Relaxed structures from a DFT study of Be on In's site at the perfect screw dislocation in InP (F-43m)

They can include metastable forms and reference structures, such as a clean host or a free molecule. Learned potentials proposed many of the starting structures, and made any amorphous part.

The defect in the dipole's cell (BeIn287P288, charge -1), relaxed in r2SCAN:
576
Lattice="22.1075 -20.4519 2.0873 21.4886 20.4519 -2.0897 0 0 16.707" pbc="T T T"
In 31.321 10.628 -1.005
P 14.388 9.731 -0.811
P 28.903 9.814 -0.761
In 14.388 7.176 -0.708
In 28.919 7.251 -0.742
In 16.799 10.592 -0.652
P 26.498 6.429 -0.562
P 21.644 9.807 -0.57
In 24.055 10.678 -0.6
P 16.799 13.146 -0.635
In 26.459 14.107 -0.633
P 19.249 6.378 -0.539
In 21.657 7.25 -0.507
P 24.047 13.237 -0.543
In 19.202 14.023 -0.528
In 19.285 3.826 -0.365
In 26.528 3.874 -0.398
P 19.186 16.575 -0.372
P 24.128 2.995 -0.303
In 21.58 17.464 -0.338
In 17.11 0.408 -0.031
In 24.257 0.449 0.025
In 42.417 0.421 -0.015
P 21.492 20.01 -0.033
P 14.778 -0.534 0.055
In 6.021 0.497 0.104
P 26.818 -3.75 0.409
In 14.703 -3.077 0.419
P 5.916 3.037 0.414
In 29.248 -2.843 0.498
In 37.375 3.716 0.467
P 12.351 -4.053 0.742
P 34.971 2.816 0.69
In 8.325 3.851 0.678
P 31.63 -7.227 0.837
In 12.286 -6.573 0.825
P 8.327 6.418 0.781
In 32.545 7.178 0.94
P 10.744 9.786 1.009
P 32.545 9.751 1.04
In 34.058 -6.434 1.134
P 34.071 -3.891 1.118
In 10.744 7.222 1.127
P 9.838 -7.261 1.19
In 13.163 10.615 1.238
P 30.152 6.315 1.288
In 27.694 10.693 1.341
P 13.233 2.891 1.383
In 30.192 3.718 1.397
P 15.612 6.345 1.42
P 27.696 13.258 1.418
In 15.571 14.005 1.434
In 36.469 -3.038 1.535
P 11.155 -0.615 1.525
In 18.024 7.206 1.533
In 25.28 7.277 1.523
P 18.014 9.763 1.457
P 25.277 9.837 1.476
In 20.423 10.633 1.52
P 4.943 -3.785 1.641
In 7.342 -2.878 1.564
In 15.629 3.785 1.59
P 22.872 6.405 1.59
P 20.413 13.189 1.562
In 22.819 14.064 1.564
P 27.749 3.018 1.699
P 22.788 16.618 1.735
P 20.502 2.964 1.753
In 22.903 3.849 1.758
P 36.432 -0.51 1.872
In 13.464 0.383 2.01
In 38.799 0.373 2.017
P 18.218 -0.467 2.124
P 25.542 -0.393 2.122
In 20.615 0.419 2.083
In 2.381 0.455 2.08
In 27.977 0.492 2.07
P 7.239 -0.355 2.171
P 20.809 -17.487 2.402
In 23.205 -16.598 2.41
P 23.139 -3.823 2.396
In 18.29 -3.019 2.392
P 15.889 -3.901 2.531
In 25.551 -2.941 2.452
P 38.653 2.904 2.503
In 4.716 3.88 2.52
P 23.18 -14.043 2.564
In 18.313 -13.273 2.61
In 25.586 -13.172 2.642
In 20.733 -9.825 2.615
P 20.738 -7.263 2.56
In 23.148 -6.38 2.566
P 15.906 -14.161 2.725
P 18.324 -10.708 2.672
P 25.588 -10.612 2.669
P 28.005 -7.175 2.711
In 15.892 -6.46 2.669
P 30.454 -3.75 2.681
In 11.04 -3.023 2.7
P 33.054 -0.449 2.746
In 27.995 -9.732 2.805
P 9.554 3.126 2.839
In 13.478 -9.884 2.892
P 13.488 -7.323 2.925
In 30.424 -6.311 2.875
In 33.75 3.733 2.917
P 33.766 6.313 2.985
In 9.487 0.59 3.09
In 32.885 -2.931 3.155
In 31.328 10.651 3.159
P 35.266 -7.282 3.267
In 8.627 -6.337 3.32
P 11.982 6.354 3.268
In 11.989 3.781 3.394
In 28.927 7.235 3.378
P 14.374 9.778 3.37
P 28.913 9.808 3.389
P 8.665 -3.761 3.515
In 14.39 7.214 3.473
In 16.793 10.615 3.528
P 16.78 13.171 3.544
In 26.459 14.095 3.534
P 37.664 -3.898 3.644
P 31.362 2.96 3.571
P 19.243 6.357 3.639
P 26.502 6.426 3.599
P 21.644 9.793 3.607
In 24.053 10.667 3.573
P 24.049 13.225 3.63
P 16.857 2.921 3.727
In 21.65 7.235 3.67
In 19.189 14.034 3.653
In 3.7 -2.95 3.775
In 40.059 -3.024 3.807
In 19.267 3.8 3.811
In 26.522 3.871 3.773
P 19.156 16.588 3.809
In 21.557 17.468 3.846
P 24.123 2.995 3.858
In 35.126 0.288 4.009
P 39.992 -0.478 4.104
In 16.907 0.383 4.146
P 3.535 -0.415 4.16
P 21.858 -0.442 4.168
In 24.253 0.448 4.151
In 42.377 0.412 4.164
In 5.907 0.457 4.247
P 21.458 20.014 4.161
P 14.467 -0.489 4.255
P 29.088 -0.383 4.304
In 31.5 0.476 4.435
P 24.424 -17.45 4.48
In 19.559 -16.653 4.514
P 19.512 -3.875 4.485
In 21.914 -2.99 4.463
In 19.523 -6.431 4.645
P 26.759 -3.792 4.591
In 14.638 -3.037 4.591
P 5.943 3.021 4.594
In 37.388 3.73 4.648
P 19.547 -14.094 4.68
P 26.802 -14.016 4.736
In 21.953 -13.214 4.659
P 21.952 -10.655 4.706
In 24.362 -9.78 4.745
P 17.118 -7.311 4.741
P 24.361 -7.222 4.676
In 29.178 -2.93 4.705
In 17.111 -9.871 4.774
In 26.773 -6.346 4.771
In 14.695 -13.31 4.85
In 29.21 -13.157 4.922
P 14.708 -10.748 4.936
P 29.21 -10.601 4.911
P 12.197 -3.785 4.889
P 35.009 2.806 4.883
In 8.326 3.97 4.899
P 31.624 -7.216 5.014
In 12.231 -6.382 4.99
P 8.316 6.504 4.97
In 31.63 -9.775 5.138
In 32.539 7.214 5.11
P 10.745 9.813 5.184
P 32.544 9.781 5.21
In 34.042 -6.405 5.32
P 34.044 -3.861 5.305
In 10.753 7.249 5.3
P 9.833 -7.229 5.365
In 13.153 10.665 5.426
P 30.115 6.444 5.48
In 27.69 10.681 5.495
P 13.218 2.829 5.593
In 30.106 3.892 5.625
P 15.607 6.322 5.587
P 18.016 9.758 5.625
P 25.276 9.826 5.647
P 27.683 13.241 5.588
In 15.559 14.024 5.623
In 36.439 -3.049 5.731
In 7.366 -2.923 5.714
In 18.019 7.197 5.707
In 25.284 7.268 5.691
In 20.426 10.631 5.692
P 20.419 13.189 5.73
In 22.827 14.066 5.734
P 4.953 -3.802 5.809
In 15.618 3.756 5.775
P 22.876 6.397 5.762
P 20.504 2.96 5.923
P 27.708 3.023 5.878
In 22.906 3.841 5.929
P 22.802 16.623 5.898
In 9.465 0.553 6.044
P 36.387 -0.514 6.086
P 18.218 -0.48 6.213
In 20.608 0.412 6.206
In 38.764 0.369 6.214
P 7.123 -0.415 6.299
P 25.385 -0.412 6.302
In 2.362 0.452 6.294
In 27.769 0.482 6.278
In 13.365 0.346 6.442
In 18.277 -3.026 6.545
P 20.796 -17.493 6.573
In 23.195 -16.61 6.581
P 23.117 -3.836 6.585
In 25.524 -2.953 6.641
P 23.179 -14.053 6.738
P 20.729 -7.268 6.745
In 23.138 -6.391 6.75
P 15.879 -3.911 6.66
P 38.661 2.904 6.679
In 4.709 3.876 6.672
In 18.317 -13.268 6.789
In 25.586 -13.175 6.82
P 25.583 -10.618 6.845
In 20.731 -9.828 6.796
In 15.892 -6.467 6.826
P 15.914 -14.15 6.91
P 18.323 -10.705 6.856
P 27.993 -7.196 6.889
P 30.405 -3.778 6.871
P 32.765 -0.329 6.936
In 13.478 -9.872 7.026
In 27.996 -9.754 6.98
P 13.479 -7.312 7.02
P 9.544 2.991 6.968
In 30.411 -6.335 7.063
In 11.048 -3.13 7.131
In 33.703 3.776 7.05
P 33.756 6.349 7.153
In 32.794 -2.864 7.284
In 31.321 10.645 7.343
P 11.968 6.35 7.435
P 35.238 -7.219 7.474
In 8.609 -6.359 7.507
In 11.943 3.782 7.543
P 14.384 9.755 7.517
P 11.159 -0.613 7.615
In 14.387 7.194 7.635
In 28.885 7.311 7.571
P 28.893 9.861 7.575
P 8.618 -3.799 7.725
P 31.306 3.011 7.693
In 16.797 10.607 7.696
In 24.064 10.673 7.747
P 16.79 13.164 7.708
In 26.469 14.099 7.71
P 19.258 6.37 7.813
P 26.488 6.431 7.783
In 21.667 7.241 7.844
P 21.655 9.799 7.78
P 24.057 13.231 7.805
In 19.197 14.029 7.82
P 37.629 -3.877 7.851
In 3.716 -2.94 7.941
P 16.894 2.93 7.905
In 40.033 -3.019 7.997
P 24.105 2.999 8.045
In 19.292 3.817 7.987
In 26.509 3.873 7.965
P 19.172 16.583 7.969
In 21.571 17.462 8.009
In 34.998 0.396 8.102
P 39.927 -0.475 8.316
P 3.616 -0.401 8.337
In 17.122 0.402 8.317
In 24.154 0.451 8.344
P 21.462 20.008 8.307
P 14.786 -0.533 8.405
P 21.764 -0.441 8.356
P 28.905 -0.396 8.408
In 42.322 0.409 8.354
In 6.018 0.496 8.459
In 21.881 -2.989 8.639
P 24.413 -17.45 8.658
In 19.565 -16.655 8.691
P 19.478 -3.87 8.66
In 31.253 0.567 8.729
In 21.956 -13.22 8.833
In 19.506 -6.426 8.823
P 26.742 -3.806 8.776
In 14.708 -3.076 8.769
P 5.915 3.036 8.769
In 37.391 3.746 8.803
P 19.551 -14.098 8.855
P 26.803 -14.017 8.915
P 21.954 -10.662 8.882
In 24.362 -9.788 8.923
P 17.097 -7.297 8.92
P 24.357 -7.232 8.855
In 26.767 -6.358 8.95
In 29.148 -2.909 8.881
In 14.687 -13.274 9.019
In 17.1 -9.859 8.952
P 34.986 2.862 9.012
In 8.324 3.851 9.031
In 29.205 -13.14 9.132
P 14.685 -10.704 9.11
P 29.213 -10.585 9.103
P 12.355 -4.047 9.093
P 8.328 6.419 9.134
P 31.626 -7.199 9.202
In 12.289 -6.566 9.175
In 31.638 -9.766 9.325
In 32.548 7.231 9.293
P 10.747 9.786 9.358
P 32.551 9.796 9.395
P 9.84 -7.247 9.541
In 34.007 -6.278 9.514
In 10.745 7.221 9.478
P 33.944 -3.675 9.551
P 30.104 6.526 9.649
In 13.163 10.627 9.566
P 13.237 2.89 9.733
In 27.693 10.705 9.698
In 30.116 3.996 9.751
P 15.618 6.341 9.755
P 18.02 9.761 9.796
P 25.28 9.841 9.831
P 27.698 13.268 9.773
In 15.566 14.023 9.779
In 36.392 -2.993 9.928
In 7.349 -2.881 9.912
P 11.164 -0.614 9.878
In 15.635 3.782 9.937
P 22.878 6.403 9.947
In 18.029 7.204 9.88
In 25.284 7.282 9.876
In 20.43 10.63 9.866
P 20.421 13.187 9.902
In 22.827 14.06 9.909
P 4.952 -3.791 9.985
P 27.738 3.025 10.046
P 20.502 2.963 10.114
In 22.903 3.847 10.122
P 22.797 16.614 10.072
P 36.201 -0.45 10.271
In 2.358 0.45 10.428
In 13.475 0.382 10.362
In 38.648 0.385 10.408
In 27.694 0.463 10.447
P 18.215 -0.466 10.484
P 7.247 -0.358 10.517
P 25.325 -0.417 10.475
In 20.61 0.42 10.454
In 18.291 -3.017 10.748
P 20.792 -17.494 10.755
In 23.193 -16.608 10.764
P 23.096 -3.841 10.754
In 25.498 -2.955 10.814
P 23.173 -14.051 10.918
P 20.724 -7.271 10.915
In 23.131 -6.394 10.923
P 15.89 -3.895 10.885
P 38.635 2.923 10.855
In 4.709 3.873 10.874
In 18.321 -13.267 10.96
In 25.581 -13.179 10.996
P 18.323 -10.705 11.024
P 25.585 -10.618 11.024
In 20.731 -9.83 10.969
In 15.897 -6.451 11.023
P 15.912 -14.138 11.07
P 27.999 -7.179 11.072
P 30.444 -3.743 11.057
In 11.045 -3.021 11.055
In 13.487 -9.861 11.245
In 27.993 -9.737 11.164
P 9.555 3.123 11.19
In 33.775 3.787 11.213
P 13.492 -7.304 11.279
In 30.418 -6.315 11.25
P 33.78 6.355 11.327
In 9.492 0.587 11.441
In 31.333 10.665 11.525
P 35.263 -7.263 11.583
In 31.249 0.646 11.575
P 11.983 6.347 11.617
In 8.631 -6.333 11.676
In 11.99 3.776 11.744
P 14.384 9.758 11.69
In 32.832 -2.97 11.788
P 31.342 3.18 11.819
In 14.395 7.198 11.809
In 28.902 7.304 11.786
P 28.907 9.861 11.77
P 8.669 -3.757 11.869
In 16.797 10.608 11.866
In 24.055 10.668 11.93
P 16.795 13.164 11.87
In 26.461 14.092 11.894
P 37.661 -3.874 11.984
P 19.245 6.358 11.992
P 26.496 6.443 11.965
In 21.654 7.236 12.025
P 21.645 9.794 11.96
P 24.049 13.226 11.984
In 19.202 14.032 11.991
In 3.71 -2.958 12.119
P 16.859 2.923 12.082
In 26.527 3.886 12.117
P 19.181 16.587 12.136
In 40.062 -3.01 12.153
P 24.127 3.004 12.228
In 19.27 3.801 12.172
In 21.579 17.469 12.185
P 39.954 -0.464 12.442
P 3.541 -0.421 12.494
P 29.029 -0.328 12.52
In 16.914 0.386 12.51
In 42.353 0.414 12.503
P 21.484 20.016 12.476
P 14.473 -0.486 12.613
P 21.839 -0.437 12.557
In 35.257 0.376 12.56
In 5.912 0.452 12.589
In 24.225 0.461 12.574
P 24.415 -17.456 12.834
P 19.506 -3.872 12.846
In 21.907 -2.987 12.83
In 19.554 -16.656 12.867
P 26.742 -3.781 12.941
In 14.642 -3.034 12.948
P 5.941 3.014 12.945
P 19.544 -14.096 13.034
In 21.951 -13.217 13.013
P 24.358 -7.221 13.029
In 19.524 -6.427 13.003
In 29.142 -2.864 13.023
P 32.937 -0.585 13.044
In 37.42 3.771 13.006
P 26.796 -14.023 13.091
P 21.951 -10.657 13.06
In 17.12 -9.861 13.128
In 24.361 -9.78 13.098
P 17.12 -7.303 13.096
In 26.768 -6.338 13.125
In 14.71 -13.285 13.197
P 12.201 -3.78 13.246
P 35.028 2.88 13.207
In 29.204 -13.169 13.276
P 14.716 -10.728 13.289
P 29.205 -10.613 13.268
In 12.235 -6.375 13.348
In 8.323 3.96 13.251
P 8.312 6.493 13.323
P 31.633 -7.244 13.373
In 31.628 -9.801 13.494
In 32.551 7.205 13.473
P 10.749 9.786 13.538
P 32.549 9.773 13.569
P 9.836 -7.217 13.726
In 34.077 -6.527 13.702
P 34.134 -4.005 13.744
In 10.751 7.227 13.653
P 30.128 6.435 13.844
In 13.179 10.573 13.775
P 13.216 2.828 13.947
P 15.603 6.323 13.938
In 27.687 10.686 13.886
In 30.131 3.878 13.979
P 18.011 9.759 13.973
P 25.272 9.833 14.012
In 20.422 10.634 14.043
P 27.679 13.246 13.96
In 15.593 13.982 13.967
In 36.492 -3.058 14.11
In 7.367 -2.925 14.068
In 15.615 3.756 14.128
P 22.875 6.404 14.125
In 18.015 7.199 14.057
In 25.283 7.274 14.059
P 20.417 13.192 14.079
In 22.826 14.069 14.088
P 4.954 -3.804 14.163
P 27.729 3.039 14.222
P 20.509 2.965 14.287
In 22.912 3.849 14.296
P 22.804 16.626 14.251
In 9.463 0.549 14.395
P 18.223 -0.474 14.584
P 36.49 -0.537 14.56
P 7.121 -0.417 14.648
In 20.616 0.419 14.599
In 38.835 0.382 14.613
In 2.383 0.454 14.628
In 27.904 0.506 14.641
P 25.49 -0.385 14.674
In 13.362 0.345 14.796
P 20.788 -17.493 14.928
In 23.189 -16.612 14.936
P 23.133 -3.82 14.943
In 18.279 -3.021 14.909
P 15.881 -3.909 15.019
In 25.542 -2.931 15.005
P 38.666 2.914 15.042
In 4.71 3.874 15.023
P 23.174 -14.054 15.093
In 18.329 -13.254 15.145
P 20.739 -7.257 15.101
In 23.148 -6.377 15.106
In 25.581 -13.178 15.175
P 18.331 -10.693 15.211
P 25.578 -10.621 15.199
In 20.739 -9.817 15.151
P 27.986 -7.204 15.237
In 15.894 -6.466 15.184
P 30.401 -3.805 15.177
P 15.922 -14.121 15.265
In 27.99 -9.761 15.335
P 32.79 -0.534 15.29
P 9.542 2.985 15.322
In 13.481 -9.873 15.385
P 13.481 -7.313 15.378
In 30.403 -6.358 15.408
In 33.714 3.693 15.399
In 11.046 -3.132 15.487
P 33.749 6.282 15.507
In 32.824 -3.082 15.705
P 35.3 -7.338 15.818
P 11.966 6.343 15.793
In 8.607 -6.358 15.87
In 11.94 3.777 15.898
P 11.155 -0.614 15.969
Be 31.117 0.637 16.03
P 31.334 2.775 15.95
P 8.615 -3.798 16.085
P 37.708 -3.926 16.187
In 40.092 -3.031 16.339
In 3.718 -2.938 16.294
P 16.887 2.937 16.262
P 40.058 -0.488 16.649
In 35.022 0.312 16.578
P 3.62 -0.398 16.685
P 21.839 -0.427 16.725
P 29.299 -0.282 16.722
P 24.416 -17.45 17.008
P 19.492 -3.863 17.017
In 21.899 -2.978 17
In 19.572 -16.645 17.053
P 19.556 -14.088 17.213
In 21.961 -13.209 17.189
P 21.964 -10.648 17.236
P 24.383 -7.205 17.206
In 19.511 -6.423 17.178
P 26.801 -14.02 17.267
In 17.096 -9.865 17.309
In 24.373 -9.766 17.277
P 17.101 -7.3 17.276
In 26.797 -6.314 17.298
In 14.675 -13.299 17.385
In 29.203 -13.148 17.485
P 14.681 -10.724 17.467
P 29.208 -10.596 17.454
In 31.634 -9.787 17.673
